Simulation summary

formula & space group & theory & remark & bulk elastic modulus [GPa] \\
\hline
CaZn2AlSi & Imm2 & DFT (PBEsol) & - & 74 \\
Pd$_2$AuCu$_2$ & Cmcm, #63 & EAM (force field) & doubtful: it relaxed to a cell whose proportions differ from the given one's by over 8% & 150 \\
coldwellite (Pd$_3$Ag$_2$S) & - & PET-OMAD-S (machine-learned potential) & - & 129 \\
SrAuSbTe$_3$ & P2$_1$/m, #11 & MACE-MPA-0 (machine-learned potential) & - & 25 \\
CdZn$_2$Te$_3$ & Imm2, #44 & DFT (PBEsol) & - & 47 \\
Zr$_3$Ni$_4$Si$_2$ & P$\bar{6}$2m, #189 & PET-OMat-S (machine-learned potential) & - & 158 \\
Cu$_7$Al$_3$ & C2/m, #12 & EAM (force field) & - & 152 \\
Sc$_2$Ni$_2$Si & Immm, #71 & DFT (PBEsol) & - & 133 \\
strontium polonide & Fm$\bar{3}$m, #225 & DFT (PBEsol) & - & 32 \\
FrAsH & C2/m, #12 & DFT (PBEsol) & - & 11 \\
LaAg$_3$Al & I4mm, #107 & DFT (PBEsol) & - & 80 \\
FePt$_8$ & I4/mmm, #139 & MEAM (force field) & - & 277 \\
SrPt3Si2 & P6/mmm & DFT (PBEsol) & - & 159 \\
TaPd$_2$Au$_6$ & C2/m, #12 & MACE-MPA-0 (machine-learned potential) & - & 149 \\
Mg$_4$Ag$_2$Au$_4$InHg & P2/m, #10 & PET-MAD-S 1.6 (machine-learned potential) & - & 80 \\
CaY$_2$Zn$_2$ & P4/mbm, #127 & DFT (PBEsol) & - & 48 \\